r2SCAN run on AgAu2Bi in P4/mmm finished: nearest neighbours (Ag–Au) = 3.06 Å, nearest neighbours (Au–Bi) = 3.06 Å
r2SCAN run on Hf4ZrZn in P4/mmm finished: width of hyperbolic range = 0.00 eV, mean interband ε2 from 800 to 2500 nm = 38